## monoclinic Ga2O3, zirconium-aluminum pair (Zr_Ga–Al_Ga), charge +1, on the Ga site with 6 O at 1.94 to 2.07 Å, atom: O with 1 Ga at 1.87 Å, 1 Al at 1.91 Å and 1 Zr at 2.02 Å, 1.9 Å from the defect
HSE06 ΔSCF on r²SCAN geometries results
remark: such values missed their lab check
core-level O 1s binding-energy shift (relative to the same site in the perfect crystal): 0.68 eV
core-level O 1s binding-energy shift (relative to the mean over O's sites in the perfect crystal): 0.45 eV

## Al(CH3CH(CH2)CH3)2(CH2CHCH2)* → Al(CH3CH(CH2)CH3)2* + CH2CHCH2* on Al-terminated Ni2Al3(10-11)
RPBE//rev-vdW-DF2 results
remark: this method puts whole depositions too far uphill
reaction energy (each species adsorbed separately): -0.64 eV

## 4H-SiC, titanium-chlorine pair (Ti_Si–Cl_C), 4H polytype, charge -1, spin 1, on the quasi-cubic site of C and the quasi-cubic site of Si, about Cs symmetry, nucleus: Ti with 4 C at 2.05 to 2.47 Å and 1 Cl at 2.37 Å, part of the defect and with the most spin
PBEsol on HSE06 geometries results
remark: transition-metal guests' couplings missed their lab check; the orbital term is left out, and may be large
axial ⁴⁷Ti hyperfine coupling b (A∥ = a + 2b): -3.72 MHz

## tungsten substituting for nickel at the Σ5 (210)[001] symmetric tilt grain boundary in fluorite NiSi2, one solute atom per 1.30 nm²
GGA-PBEsol results
remark: not checked against measurements
segregation energy from a substitutional site in bulk NiSi2 (negative if bound) (most stable site): -1.60 eV

## clean (110) surface of molybdenum, loss peak (mostly the C-H stretch of CH3 bonded to N; the lower in wavenumber of 2 such) in the infrared difference spectrum (after less before, reacting groups only, field normal to the surface, 20 cm-1 line width) of the step NMe2* → NMe* + CH3* (earlier: NMe2 is adsorbed alone), 1.1 nm² cell
r²SCAN+rVV10 results
remark: not checked against measurements; the product may have lower forms
infrared intensity lost (per cell, as that of one line of the same height): 12 km/mol

## gas-phase dissociative electron attachment e⁻ + Sc(OH)(OEt)2 → Sc(OH)(OEt) + OEt⁻
r²SCAN-D4//ωB97X-D3(BJ) results
remark: not checked against measurements
thermochemical threshold energy at 0 K: 3.18 eV

## V_O–NH complex near the o-Hf0.5Zr0.5O2(100)/a-Al2O3 interface, 0.0 Å into the amorphous Al2O3 from interface 1
r²SCAN results
remark: one site in one model; the passivant doesn't stay bonded at the defect; not checked against measurements
binding energy (positive if bound) relative to a free NH radical (charge +1 before and after): 4.13 eV

## amorphous In-Ga oxide (In:Ga = 2:1), O atom (bonded to 2 In and 1 Ga; 2.02 Å from the defect) at interstitial H (charge -1; as a hydroxyl; nearest metals In at 2.8 Å, In at 2.9 Å, Ga at 2.9 Å, In at 3.0 Å and In at 3.1 Å)
r²SCAN results
remark: such values missed their lab check; a learned potential made the glass; metals trap two of the electrons, and in HSE06 such forms are almost never as stable as charge +1; includes a lasting rearrangement of the glass
quadrupole coupling C_Q of ¹⁷O: 4.10 MHz
field-gradient asymmetry η: 0.49

## a-In–Ga–Zn–O with cation ratio In:Ga:Zn = 10:1:1, O atom (bonded to 4 In at 2.15 to 2.24 Å), defect-free, quenched sample 7
LAK on r²SCAN geometries results
remark: such values missed their lab check; a learned potential made the glass
quadrupole coupling C_Q of ¹⁷O: 1.36 MHz

## phosphorus diffusion in bulk face-centered cubic iridium
r²SCAN results
remark: this method missed its lab check
energy of the substitutional P above the most stable state of P there: 0.00 eV
energy of the pair of substitutional P and a vacancy on Ir sites above the most stable state of P there: 0.58 eV

## monoclinic HfO2 [P21/c], Zr on Hf's site next to Zr on Hf's site, charge 0, atom: Zr with 7 O at 2.05 to 2.26 Å, part of the defect
PBEsol ΔSCF on r²SCAN geometries results
remark: such values missed their lab check, which had only other elements
core-level Zr 3d binding-energy shift (relative to Zr on Hf's site at charge 0): 0.00 eV

## TaSi2 [P6_222], isolated 1.31 nm thick (0001) slab, 6 atomic layers, 300 K, current along [11-20]
RPBE on rescaled r²SCAN geometries results
remark: not checked against measurements
ballistic conductance per width: 9.97 G₀/nm
ballistic conductance per cross-sectional area: 0.583 ×10¹⁵ S/m²
ratio to the bulk's ballistic conductance per area: 1.58
ratio to the bulk's conductivity (at the same constant relaxation time): 1.25

## initially bare amorphous InGaZnO4 slab with 6.0 O/nm² removed and 2 Cl added in place of each, 1.16 nm² cell
rev-vdW-DF2//r²SCAN+rVV10 results
remark: a rebuilt layer, which a real surface needn't reach; one patch of a glass that a learned potential made
shift of the vacuum level from the unmodified surface (against the potential deep in the slab): 1.29 eV

## a-In–Ga–Zn–O with cation ratio In:Ga:Zn = 2:3:1, O atom (bonded to 2 In and 2 Ga; 3.38 Å from the defect) at interstitial H (charge +1; as a hydroxyl; nearest metals Ga at 2.4 Å, Ga at 2.5 Å, Ga at 2.9 Å, Ga at 2.9 Å and In at 3.4 Å)
LAK on r²SCAN geometries results
remark: such values missed their lab check; a learned potential made the glass
quadrupole coupling C_Q of ¹⁷O: -3.63 MHz

## rock-salt ZnO co-doped with 16.7 at.% Na and 16.7 at.% Ga (cation basis), stress-free, one quasi-random Zn32Na8Ga8O48 cell
GGA-PBEsol results
remark: the same calculation in r2SCAN+rVV10 missed its lab check
energy relative to the wurtzite phase: 77.6 meV per formula unit

## surface step AlH(CH3)2* + CuCl* → AlH(CH3)2Cl* + Cu* on the Al/Cu-terminated (001) surface of η2-CuAl, indexed with b < c < a
r²SCAN+rVV10//rev-vdW-DF2 results
remark: this method puts whole depositions too far uphill
reaction energy (each species adsorbed separately): 0.56 eV

## ScCp2 adsorbed on Sc/Si-terminated ScSi(010) (axes c < a < b)
RPBE//rev-vdW-DF2 results
remark: the same calculation in rev-vdW-DF2 missed its lab check
formation energy (against Sc(s), CH4(g) and H2(g)): 10.58 eV

## orthorhombic antipolar Hf0.5Zr0.5O2 (space group No. 61, Pbca) containing erbium on 6.25% of its cation sites and charge-balancing oxygen vacancies on 1.56% of its O sites, clamped to the polar phase's (111) plane at 0% biaxial strain, in its own lowest orientation, one quasi-random Hf15Zr15Er2O63 cell
r²SCAN results
remark: not checked against measurements
shortest edge of the pseudocubic cell: 5.046 Å
middle edge of the pseudocubic cell: 5.110 Å
longest edge of the pseudocubic cell: 5.262 Å

## bare MgO(100), ordered monolayer of C6H6O (R-OH → RO* + H*, R = phenyl, H* on a surface anion), 3.79 molecules per nm², 2 per cell
rev-vdW-DF2 results
remark: this kind of calculation missed its lab check; protons moved, so the layer isn't quite the equation's product
monolayer thickness (from the uncoated surface's top atom to the molecules', not counting H): 4.9 Å

## wurtzite AlN [P63mc], Ga on Al's site next to Li on Al's site, charge 0, spin 1, about Cs symmetry, nucleus: N with 2 Al at 1.89 Å, 1 Ga at 1.93 Å and 1 Li at 2.27 Å, 3.46 Å from the atom with the most spin
HSE results
net p spin on the atom (in its PAW sphere): 0.483 electrons

## hexagonal La2O3 [P-3m1], bismuth atom occupying a lanthanum lattice site (Bi_La), net spin 0 μB at charge 0 and 1 μB at charge -1, in a metastable form at charge 0
HSE results
remark: one charge is never the lowest (negative U); such values missed their lab check
relaxation energy (charge 0, from the geometry of charge -1): 1.43 eV
Huang Rhys factor (charge 0, from the geometry of charge -1): 61
effective phonon energy (charge 0, along the 0/-1 configuration coordinate): 20 meV
effective phonon energy (charge -1, along the 0/-1 configuration coordinate): 21 meV

## clean (101) facet of anatase-phase TiO2, ordered monolayer of the phosphonic acid C11H26NO3P (R-PO(OH)2 → RPO3H* + H*, R = 11-aminoundecyl, H* on a surface anion), 2.58 molecules per nm², 1 per cell
rev-vdW-DF2 results
remark: this kind of calculation missed its lab check
monolayer thickness (from the uncoated surface's top atom to the molecules', not counting H): 9.0 Å

## adsorbed SiHCl3 on CoSi(100) (mixed Co/Si termination, CO precoverage 3.4 nm⁻²), 1.17 nm² cell
rev-vdW-DF2 results
remark: this method missed its lab check on clean surfaces; an adsorbed state may be short-lived
adsorption energy (negative if bound): -1.49 eV

## amorphous oxide of In and Ga in the atomic ratio 1:2, O atom (bonded to 2 Ga; 3.29 Å from the defect) at an O vacancy holding two H (charge 0; as two H on metals; the missing O was bonded to 2 In and 1 Ga; nearest metals Ga at 1.9 Å, Ga at 2.7 Å, In at 2.9 Å, Ga at 3.2 Å and In at 3.3 Å)
r²SCAN results
remark: such values missed their lab check; a learned potential made the glass; the sign means little, as η is near 1
quadrupole coupling C_Q of ¹⁷O: 5.22 MHz
field-gradient asymmetry η: 0.92